{"compound": "Li4CuAl3O8", "space_group": "R-3m, no. 166", "system": "species: O2", "method": "r2SCAN", "O2 release energy [eV per molecule]": 2.25, "weight fraction released as O2 in the first step [%]": 4.3}
{"compound": "Ag2MgSiSe4", "space_group": "I-42m, no. 121", "method": "HSE06", "total magnetic moment per atom [Bohr magnetons per atom]": 0.00}
{"compound": "PZT 50/50", "space_group": "P4mm, no. 99", "method": "a fit to the RPA's screening (on r2SCAN's bands)", "range-separation parameter μ [Å⁻¹]": 1.38}
{"compound": "PbCuF6", "space_group": "P-1, no. 2", "method": "r2SCAN+U+rVV10", "bulk modulus [GPa]": 39}
{"compound": "Ba4SnSb4", "space_group": "P42/nmc", "method": "r2SCAN+rVV10", "ΔEf [eV/atom]": -1.08}
{"compound": "UHfTa2C4", "space_group": "R3m", "method": "r2SCAN", "ρ [g cm⁻³]": 13.92, "E_hull (compound itself excluded from the hull) [meV per atom]": 57, "cohesive energy of the solid [eV/atom]": 7.99, "DOS(EF) [per eV per atom]": 0.50}
{"compound": "hexagonal hafnium diboride", "method": "r2SCAN+rVV10", "ΔEf [eV/atom]": -1.09, "experiment": "formation enthalpy = -336.6 kJ/mol (hexagonal, 298 K)"}
{"compound": "TbNiGe2", "space_group": "Immm, no. 71", "method": "r2SCAN", "remark": "4f moments left out", "total magnetic moment per atom [Bohr magnetons per atom]": 0.00}
{"compound": "Sr2Ir3O8", "space_group": "C2/m, no. 12", "method": "r2SCAN", "shear modulus G [GPa]": 41, "Young modulus [GPa]": 111}
{"compound": "MgZnGe", "space_group": "Pnma, no. 62", "method": "r2SCAN", "total magnetic moment per atom [Bohr magnetons per atom]": 0.00}
{"compound": "Sr4Te3", "space_group": "R-3m", "system": "(0001) surface", "method": "vdW-DF3-opt2", "γ_surf [J/m²]": 0.49}
{"compound": "Ba3Mg8Sb(PO4)8", "space_group": "P-1, no. 2", "method": "r2SCAN0", "V/N [Å³ per atom]": 14.1}
{"compound": "SrCa3Cu", "space_group": "P21/m", "method": "r2SCAN", "ρ [g cm⁻³]": 2.32, "E_hull (compound itself excluded from the hull) [meV per atom]": 50, "cohesive energy of the solid [eV/atom]": 2.39, "DOS(EF) [per eV per atom]": 0.93}
{"compound": "Zr2CoNi6", "space_group": "C2/m", "method": "r2SCAN", "remark": "the magnetic order is undecided", "total magnetic moment per atom [Bohr magnetons per atom]": 0.25}
{"compound": "IrO3", "space_group": "R-3c", "system": "interstitial S", "method": "r2SCAN", "V(host + one S atom) − V(host) [Å^3]": 29.9, "change in total magnetization of the cell upon insertion of one S atom [μB]": 0.30}
{"compound": "Ba3Ga3N5", "space_group": "C2/c, no. 15", "method": "HSE06", "computed band gap [eV]": 2.55}
{"compound": "BiSc7Al24N32", "space_group": "Cmm2, no. 35", "method": "r2SCANh", "computed band gap [eV]": 1.50}
{"compound": "Zn3P2S8", "space_group": "P-4n2, no. 118", "method": "r2SCAN+rVV10", "shear modulus G [GPa]": 23, "Young modulus [GPa]": 59}
{"compound": "ScCuZn", "space_group": "Amm2, no. 38", "system": "(100)-oriented surface", "method": "r2SCAN", "γ_surf [J/m²]": 1.65}
{"compound": "α-iron disilicide", "method": "r2SCAN", "computed band gap [eV]": 0.00, "experiment": "FeSi2 (Cmce): band gap = 0.88 eV (thermal gap extrapolated to 0 K, intrinsic resistivity)"}
{"compound": "La3Zn11", "space_group": "Immm, no. 71", "system": "(001)-oriented surface", "method": "r2SCAN+rVV10", "work function Φ [eV]": 2.92}
{"compound": "Zr2TcAl", "space_group": "P4/mmm, no. 123", "system": "(102)-oriented surface", "method": "r2SCAN", "work function Φ [eV]": 4.13}
{"compound": "Sc2AsTe", "space_group": "R-3m, no. 166", "method": "r2SCAN", "bulk modulus [GPa]": 78}
{"compound": "CaZnBi2", "space_group": "I4/mmm", "method": "r2SCAN", "ρ [g cm⁻³]": 7.83, "E_hull (compound itself excluded from the hull) [meV per atom]": 52, "cohesive energy of the solid [eV/atom]": 2.48, "DOS(EF) [per eV per atom]": 0.18}
{"compound": "YSi3", "space_group": "I4/mmm, no. 139", "system": "(100)-oriented surface", "method": "r2SCAN", "γ_surf [J/m²]": 0.79}
{"compound": "Be15MoO16", "space_group": "Cm, no. 8", "method": "r2SCAN", "bulk modulus [GPa]": 208}
{"compound": "wurtzite-stannite Cu2CdGeS4", "space_group": "Pmn21", "method": "r2SCAN+rVV10", "ΔEf [eV/atom]": -0.52}
{"compound": "Sr7W4O19", "space_group": "C2/m, no. 12", "method": "r2SCAN", "bulk modulus [GPa]": 113}
{"compound": "Ca2TiO4", "space_group": "Pbam, no. 55", "method": "r2SCAN", "V/N [Å³ per atom]": 12.1}
{"compound": "CoAs2O6", "space_group": "P-31m, no. 162", "method": "r2SCAN", "ρ [g cm⁻³]": 5.70, "E_hull (compound itself excluded from the hull) [meV per atom]": -38, "cohesive energy of the solid [eV/atom]": 4.37}
{"compound": "tetrapalladium sulfide", "space_group": "P-421c, no. 114", "system": "(100)-oriented surface", "method": "r2SCAN", "remark": "perhaps lowered by a distortion", "γ_surf [J/m²]": 1.20}
{"compound": "Cr3Si-type Nb3Pt", "system": "(210)-oriented surface", "method": "r2SCAN", "γ_surf [J/m²]": 2.60}